Computed values

* BiSb<sub>3</sub>Te<sub>6</sub> [Cm], sheet, layer number N = 1: PBE+D3(BJ) electron affinity 4.2 eV
* ordered Sn<sub>0.25</sub>Ge<sub>0.75</sub>(11-20) slab [R3m], 6.3 Å slab, dangling bonds saturated with H: r²SCAN+rVV10 (remark: doubtful: it includes the strain energy of another functional's geometry) surface energy relative to the bulk and H2 molecules 0.438 J/m²
* Ga<sub>4</sub>Al<sub>2</sub>AsP<sub>5</sub> [P1]: GFN1-xTB (tight binding) longitudinal speed of sound in a polycrystal 5.725 km/s, transverse speed of sound in a polycrystal 3.235 km/s, elastic Debye temperature 381.1 K
* BAs, C substituting for As in a sheet, 1 in 16: DFT-r2SCAN (remark: doubtful) net spin moment of the cell 1 μB